At the r²SCAN level, La₂Rh₄ZnP₃ [P4̄m2, no. 115] shows an avg. Bader charge (La) of 1.59 e, an avg. Bader charge (Rh) of -0.48 e, an avg. Bader charge (Zn) of 0.32 e and an avg. Bader charge (P) of -0.52 e.

At the r²SCAN level, GdRh2B2C [I4/mmm] shows an avg. Bader charge (Gd) of 1.80 e, an avg. Bader charge (Rh) of -0.48 e, an avg. Bader charge (B) of 0.77 e and an avg. Bader charge (C) of -2.38 e.